First-principles data

CsCl-type KH in Pm-3m, -2.4% biaxial strain in the (001) plane
functional: GGA-PBEsol
lowest ω_opt(Γ) (< 0 if imaginary): 470.2 cm-1
ε∞ (isotropic average): 3.286
orientationally averaged refractive index in the long-wavelength limit: 1.813
Δn (ne − no): 0.009
lab value: unstrained KH (Fm-3m): refractive index 1.453 (at 589 nm, 298 K)

GdGaAl3 in I4mm
functional: HSE03
total magnetic moment per atom: 1.44 Bohr magnetons per atom

tetragonal BaWO4, ε_biax = -2% in the (001) plane
functional: GGA-PBEsol
volume per atom: 16.1 Å³/atom

Zn4Hf4BiSb3 in I4mm
functional: PET-OMAD-S (machine-learned potential)
compression modulus: 82 GPa

LaNi3ZnAl in P2/m
functional: GGA-PBEsol
remark: without LO-TO splitting
top zone-centre optical mode: 345 cm-1

BaCa3Pd in I4mm
functional: r2SCAN meta-GGA
ΔEf: -0.30 eV/atom

TaZr2Se6 in P-3m1
functional: r2SCAN+rVV10
ΔEf: -1.32 eV/atom

Sc2NiP in Amm2
functional: PET-OMat-S (machine-learned potential)
ΔEf: -1.02 eV/atom

TaWTi2C4 in R3m
functional: HSE06 hybrid DFT
near-Fermi-level density of states (DOS, window half-width ≈ 0.2 eV): 0.261 states/eV per atom

Cs2SrPb2Se4 in C2/m, ε_biax = -1% in the (001) plane
functional: DD-RSH-CAM
calculated lowest direct band-gap energy E_dir: 2.119 eV

BaCa2S3 in P-3m1
functional: HLE17
hole effective mass (harmonic mean over directions): 0.731 m_0

SO2 in Aea2
functional: HISS+SOC
calculated energy band gap: 4.90 eV

rock salt NaBr in Fm-3m, ε_[110] = +1%, uniaxial
functional: DFT-LDA
hole effective mass (harmonic mean over directions): 1.028 m_0
elastic strain energy: 0.248 meV per atom
applied uniaxial stress (σ > 0 for tension): 0.323 GPa

MoCu in Amm2
functional: GGA-PBEsol
volume per atom: 13.5 Å³/atom

Ta2HfSnSe8 in C2/m
functional: r2SCAN meta-GGA
remark: doubtful: it includes the strain energy of another functional's geometry
ΔE_mix vs. P2/m TaSnSe4 and P2/m TaHfSe4: 10.05 meV per atom

EuOH in R-3m, -4.5% biaxial strain parallel to (0001), zero out-of-plane strain
functional: GGA-PBEsol
remark: without LO-TO splitting
top zone-centre optical mode: 1053 cm-1

Ba2Ag in P-3m1
functional: GGA-PBEsol
ΔEf: -0.09 eV/atom

CaHgSe2 in R-3m
functional: AM05
remark: doubtful: the cell is unstable against strain in DFT
Voigt–Reuss–Hill shear modulus: 20.85 GPa
Hill-averaged Young's modulus: 56.19 GPa
elastic stiffness coefficient c11: 96.19 GPa
elastic stiffness coefficient c12: 46.86 GPa
elastic stiffness coefficient c13: 45.76 GPa
elastic stiffness coefficient c33: 84.08 GPa

ordered Sc0.5Al0.5YN2 in R-3m
functional: GGA-PBEsol
elastic stiffness coefficient c33: 396.9 GPa
elastic stiffness coefficient c44: 119.9 GPa
Hill-averaged Poisson ratio: 0.250
aggregate compressional wave velocity VP: 8.094 km s⁻¹
transverse sound velocity vt of the polycrystalline aggregate: 4.672 km s⁻¹
Debye temperature from elastic constants: 674.4 K

Cs2Rb2BeAsP in R3m, ε_biax = +2.25% in the (0001) plane
functional: r2SCAN meta-GGA
volume per atom: 41.4 Å³/atom

HfNb3 in Fm-3m
functional: MACE-MPA-0 (machine-learned potential)
remark: without LO-TO splitting
top zone-centre optical mode: 171 cm-1

ordered Ba0.8Ca0.2S in R-3m
functional: GGA-PBEsol
volume per atom: 29.7 Å³/atom

Cs3Rb2AuSb2 in R-3m
functional: r2SCAN meta-GGA
hole effective mass (harmonic mean over directions): 1.037 m_0

V in Im-3m, initial structure: R-3m
functional: r2SCAN meta-GGA
compression modulus: 194 GPa
lab value: bulk modulus 161.9 GPa (isothermal)

TaRh5 in P-62m
functional: r2SCAN meta-GGA
volume per atom: 14.3 Å³/atom

Cs2P2S5O in Imm2
functional: GGA-PBEsol
remark: doubtful
average electron effective mass: 0.73 m_0

rutile MoO2 in P42/mnm, +1.2% shear strain between [110] and [001]
functional: r2SCAN meta-GGA
lowest ω_opt(Γ) (< 0 if imaginary): 160.4 cm-1

SnS2 in Pnnm
functional: vdW-DF2
lowest ω_opt(Γ) (< 0 if imaginary): -70.01 cm-1

LaAu2Si2 in I4/mmm
functional: vdW-DF2
near-Fermi-level density of states (DOS, window half-width ≈ 0.2 eV): 0.343 states/eV per atom

HgGeF6 in R-3
functional: DD-r2SCANH
calculated energy band gap: 7.66 eV

KNa2TlBr2Cl2 in P2/m
functional: HSE06 hybrid DFT
volume per atom: 30.0 Å³/atom

Ga4Al2PSb5 in P3m1
functional: OFR2
remark: doubtful: the gap is so narrow that the bands may be crossed or inverted
calculated energy band gap: 0.05 eV